{"formula": "aqueous cleavage of the Hf-O bond of Hf(OH)3-OTi(OH)3 (a cluster model of doped or mixed HfO2) by F⁻", "case": "3 extra explicit H2O, [etchant] = 1 M, incoming ligand coordinates to the metal first", "xc": "B3LYP-D4/C-PCM", "remark": "this method missed its lab check; the metal has fewer neighbors than in many solids, so may react far more easily than its film; the metal may hold too few waters; ωB97M-V's barriers on metals are below measured ones; forms with a further bridge, which can be much lower, were left out", "ΔG(lower → upper point) at T = 25 °C using the barrier-determining pair from ωB97M-V [kJ/mol]": 55.1}
{"formula": "GaInZnO4", "sg": "R3m", "case": "Ba on the Ga site", "xc": "DD-RSH-CAM", "remark": "a lower state may be missing; the carriers may be the host's own; a charge may not be stable; a further charge may be stable; this method missed its lab check", "upper limit of the stable charge-state range [e]": 1}